DFT results

DFT-PBE gives Sr3Ca [Pm-3m] an enthalpy of mixing ΔH_mix with respect to pure Fm-3m calcium and Fm-3m strontium of 12.60 meV atom⁻¹.